| Compound | Case | Theory | Remark | Binding energy between defect and domain wall, Eb > 0 for attraction [eV] | abs(E_domain 1 − E_domain 2) of the defect [eV] |
|---|---|---|---|---|---|
| Na_Ba at the 180° (100) domain wall in tetragonal BaTiO3 | pseudomorphic to SrTiO3, q = -1, defect coordinates (0, 0, 0) referred to the non-polar parent structure, defect coverage of one per 65 Å² of wall | LDA on r2SCAN+rVV10 geometries | not checked against measurements; the defect partly reverses its neighbours; uncorrected for its images' field, which can attract the wall | 0.000 | 0.000 |